Simulation summary

compound & symmetry & case & functional & remark & result \\
\hline
TiSi$_4$TaC$_6$ & P3m1, no. 156 & biaxial ε$_∥$ = -1.2%, (10-10) plane & hybrid DFT (HSE06) & doubtful: the average over energy may be far from the value at the Fermi level itself, and can even change the other way & density of states within about 0.4 eV of the Fermi level 0.139 states/eV per atom \\
Fe$_4$CoNiB$_4$ & C2/m, no. 12 & - & MGGAC & - & magnetic moment 1.24 μB per atom \\